Calculated properties

compound & space group & case & theory & remark & result \\
\hline
H-containing amorphous SiOCN (11 at.% H, simulated as Si40O40N18C10H14) & - & reaction Si-N + HF → Si-F + H-N of one molecule with one Si-N bond, averaged over 3 representative bonds & r²SCAN on r²SCAN+rVV10 geometries & the same calculation in r2SCAN+rVV10 missed its lab check on reaction energies; the glass is a bond-switching model; at some sites the attacked bond doesn't fully break & product-state energy with the free molecule plus empty glass as the zero of energy (negative = more stable) 0.60 eV \\
Bi adsorbed on free-standing single-layer 2H-MoTe2 & - & - & hybrid DFT (HSE06) & lacks dispersion, which matters here; not checked against measurements & binding energy of the free neutral atom to the sheet (positive if bound) 0.11 eV \\
α-cristobalite SiO2(101) with 4.9 Si-CH3 per nm² & - & surface C atom (bonded to 3 H and Si; level with the surface's top heavy atom; one of 4 alike) & HSE06 ΔSCF on r²SCAN+rVV10 geometries & its lab check passed, but had no case like this & C 1s photoelectron peak position on a vacuum-referenced binding-energy scale calibrated with one experimental line 289.31 eV \\
an adlayer of atomic Cl on Cu(111) & - & 0.9 nm² cell & RPBE//rev-vdW-DF2 & - & integral formation energy per adsorbate at 8.9 nm⁻², referred to gaseous Cl2 -1.25 eV; integral formation energy per adsorbate at 10.0 nm⁻², referred to gaseous Cl2 -1.07 eV; integral formation energy per adsorbate at 12.2 nm⁻², referred to gaseous Cl2 -0.42 eV \\
InI⁺ formation from gas-phase InHI (e⁻ + InHI → InI⁺ + H + 2e⁻) & - & - & r²SCAN-D4//ωB97X-D3(BJ) & not checked against measurements & E_th (thermochemical, 0 K) 9.72 eV \\
Hf0.5Zr0.5O2 (orthorhombic, (100) orientation) on SiO2 (amorphous) & - & Hf atom (bonded to 7 O at 1.91 to 2.48 Å; 2.2 Å from the defect's centre; 1.1 Å into the orthorhombic Hf0.5Zr0.5O2 from the interface) at an O vacancy (charge +2; 1.8 Å into the orthorhombic Hf0.5Zr0.5O2 from the interface) in a stack & r²SCAN ΔSCF on HSE06 geometries & atoms' shifts narrowly missed their lab check; one small model of the interface; the alloy is an ordered stand-in; the frozen core made Hf's shifts 21% too large in test molecules & ΔBE (Hf 4f, same atom, with defect minus without) 0.71 eV \\
w-ZnO:Be with Be at 8.33% of cation sites & - & zero pressure, one Zn44Be4O48 SQS & r²SCAN+rVV10 & not checked against measurements & cell length a 3.178 angstrom; c lattice parameter 5.122 angstrom \\
Br2 adsorbed on Si(100)-(2×1), with one Cl on each dimer atom & - & coverage 0.85 per nm², intact & r²SCAN+rVV10 & - & Q_Bader(adsorbate), net 0.01 e; vacuum level shift upon adsorption 0.03 eV \\
acac ligand loss from Al(acac)I* to form AlI* + acac* on the Al/Ni-terminated (110) surface of NiAl & - & acac: acetylacetonate & rev-vdW-DF2 & - & Al–O distance in the transition state, breaking bond 2.52 angstrom; ν_imag of the transition state (magnitude, slab frozen) 75 1/cm; net atomic Bader charges summed over the adsorbate in the transition state -0.44 e; ΔE_ZPE‡ for the forward reaction -0.04 eV \\
rutile SnO2 & - & interstitial H & hybrid DFT (HSE06) & - & q_max (stable charge states) 1 e; lowest stable net charge 0.00 e \\
Mg-substituted GaAs (F-43m, Ga-site dopant fraction 6.25%, dopant concentration 1.4×10²¹ cm⁻³) & - & neutral dopants arranged periodically, fixed undoped r2SCAN cell, without spin-orbit interaction & TASK on r²SCAN geometries & the same calculation in HSE06 missed its lab check & absorption-edge blueshift 0.701 eV; hole optical effective mass 0.466 m₀; Drude plasma frequency 2.02 eV \\
rhombohedral LiTaO3 (lithium tantalum oxide) & R3c & LiNbO3-type, uniaxial tension along [2-1-13], other stress components relaxed & DFT (r2SCAN) & - & volume strain ε_V in tension at ε = 1% 0.5 %; volume strain ε_V in tension at ε = 2.5% 1.2 %; volume strain ε_V in tension at ε = 5% 2.6 %; volume strain ε_V in tension at ε = 7.5% 4.1 %; volume strain ε_V in tension at ε = 8.8% 5.1 %; volume strain ε_V in tension at ε = 10% 6.2 % \\
clean (100) surface of TiN & - & reaction [C5H9O2]* + MoO2Cl2 → Cl* + [C5H9O2]MoO2Cl* at a full inhibitor layer of pivalic acid (bound by tBuCOOH → C5H9O2* + ½ H2; 3.9 per nm²), less one molecule per cell,, in-plane cell area 1.78 nm², pressure of the gas 10 Pa & transition-state theory on optB88-vdW//r²SCAN+rVV10 & not checked against measurements; a higher saddle may lie on the way; an unconfirmed saddle; other bonds change too; the adsorbed precursor is ionized, so this holds only at about one per cell; the product can fall back, so it assumes a further step that takes 1 s; with estimated vibrations & log10 of the net turnover frequency in s⁻¹ at 250 °C, neglecting competing reactions -24.2; log10 of the net turnover frequency in s⁻¹ at 400 °C, neglecting competing reactions -22.2; log10 of the net turnover frequency in s⁻¹ at 550 °C, neglecting competing reactions -20.9 \\
clean AlN(10-10) & - & band of the rock of NH2 bonded to Al and N (mixed with the twist of NH2 bonded to Al and N; one mode per cell) at the reacting site after the step N2H4(g) → N2H3* + H* (at two bonded surface atoms (bare Al and bare N)), 1.2 nm² supercell & DFT (PBEsol) & not checked against measurements; the product may have lower forms & absolute IR intensity A per cell (E-field perpendicular to the surface) 0.1 km/mol \\
the gas-phase dissociative ionization e⁻ + MoF5(NH2) → MoF4(NH2) + F⁺ + 2 e⁻ & - & - & CCSD(T)//ωB97X-D3(BJ) & not checked against measurements; some of this molecule's thresholds have a large triples correction & E_th (thermochemical, 0 K) 20.55 eV \\
the aqueous cleavage of the Si-O bond of Si(OSiH3)(OH)2-OSiH3 (a cluster model of SiO2) by H2O2 (keeping its O-O bond) & - & 3 further explicit waters, etchant at 1 mol/L, associative path & DLPNO-CCSD(T)/CBS//B3LYP-D4 plus ωB97M-V/SMD solvation & this method missed its lab check; the change with temperature is unreliable & log₁₀(k_TST/s⁻¹) per bond (80 °C, [etchant] = 1 M) -2.6 \\
gas-phase reaction Mo(Me-amd)3 + H2 → MoH(Me-amd)2 + HMe-amd & - & Me-amd: N,N'-dimethylacetamidinato & PBE0-D3(BJ) & not checked against measurements; oxidative addition wasn't searched & enthalpy of activation at 298 K (one step, relative to separated reactants) 141.4 kJ/mol; entropy of activation at 298 K and 1 bar (elementary step, from separated reactants) -139 J/(mol K) \\
Ru(CO)(NH3)⁻ + CO⁺ ion-pair channel of gas-phase Ru(CO)2(NH3) under electron impact & - & - & r²SCAN-D4//ωB97X-D3(BJ) & not checked against measurements & E_th (thermochemical, 0 K) 15.24 eV \\
asymmetric 35.4° grain boundary (1 -4 1)/(-11 -4 5) (Σ27) in bcc W & - & - & PBEsol+SOC + Landauer transport & the same calculation in r2SCAN missed its lab check; a form of nearly equal energy has another resistance & areal resistance 1.65 fΩ m²; 1 − T̄ for electrons incident from the (1 -4 1) grain (T̄ = mean transmission probability) 57.2 %; 1 − T̄ for electrons incident from the (-11 -4 5) grain (T̄ = mean transmission probability) 56.3 %; Landauer conductance divided by cross-sectional area 0.3433 ×10¹⁵ S/m² \\
monoclinic (P21/c) ZrO2 with Nb on 12.5% of the cation sites and N on 6.25% of the anion sites & - & stress-free, one quasi-random Zr28Nb4O60N4 cell & r²SCAN+rVV10 & not checked against measurements & Hill-averaged bulk modulus 190 GPa; Hill-averaged shear modulus 94 GPa \\
2L MoSi2N4 (parallel, AbBcBbA BcCaCcB) & - & notation starts at the bottom, capitals mark anions, charge added by symmetric dual gating, carriers thermalized at 300 K, structure kept fixed & DFT-LDA & not checked against measurements & fraction of free carriers localised on layer 1 from the bottom at an electron concentration of 0.3×10¹³ cm⁻² 0.05; fraction of free carriers localised on layer 2 from the bottom at an electron concentration of 0.3×10¹³ cm⁻² 0.95; fraction of free carriers localised on layer 1 from the bottom at an electron concentration of 1×10¹³ cm⁻² 0.25; fraction of free carriers localised on layer 2 from the bottom at an electron concentration of 1×10¹³ cm⁻² 0.75; fraction of free carriers localised on layer 1 from the bottom at an electron concentration of 3×10¹³ cm⁻² 0.40; fraction of free carriers localised on layer 2 from the bottom at an electron concentration of 3×10¹³ cm⁻² 0.60 \\
HfS2 bilayer with antiparallel layers shifting laterally from AbC AcB to AbC BaC stacking order & - & stacking sequence read from the bottom up, capital letters denote anions & r²SCAN+rVV10 & not checked against measurements & change in the electrostatic potential step (top vacuum minus bottom vacuum) -66.0 mV; switchable 2D polarization (half the absolute change in out-of-plane dipole moment per unit area) 0.292 pC/m; E_b 16.27 meV Å⁻²; barrier to relative in-plane translation of the layers 11.79 meV per unit cell; interlayer sliding barrier per unit area 1.034 meV Å⁻²; interlayer shear strength 248 MPa \\
SiMe3(NEt2) adsorbed on β-Si3N4(0001) with 6.0 NH2 and 6.0 NH per nm² & - & intact molecule, surface coverage 0.67 nm^-2 & rev-vdW-DF2//r²SCAN+rVV10 & not checked against measurements & adsorption energy (negative if bound) -0.54 eV \\
non-crystalline In–Ga–Zn oxide with [In]:[Ga]:[Zn] = 1:3:6 & - & Ga atom (neighbours O at 1.82, 1.82, 1.86 and 1.90 Å; nearest metal Zn at 2.93 Å; 6.77 Å from the defect) at an O vacancy holding one H (charge 0; as H on metal; the missing O was bonded to 2 In, 1 Ga and 1 Zn; nearest metals In at 1.9 Å, Zn at 2.0 Å, Ga at 2.6 Å, In at 2.6 Å and Zn at 3.0 Å) & HSE06 on r²SCAN geometries & not checked against measurements; a learned potential made the glass; this method's Ga and In couplings were 30 to 70% too small in two measured radicals; the isotropic part lacks core polarization; this form is never the stable one in HSE06 & isotropic hyperfine coupling a_iso of gallium-69 37.9 MHz; ⁶⁹Ga hyperfine tensor principal component with the smallest absolute value 36.6 MHz; ⁶⁹Ga hyperfine coupling A_yy (intermediate-magnitude principal value) 36.7 MHz; largest-magnitude principal value of the ⁶⁹Ga hyperfine tensor 40.3 MHz \\